First-principles data

compound	space group	case	theory	remark	result
Fe4NbTi (10-10)	#164	4.0 Å film	PBEsol+SOC	doubtful	work function 4.25 eV
CdKSbCl6 (11-20)	#149	3.4 Å film	DFT (r2SCAN)	-	calculated smallest direct gap 2.687 eV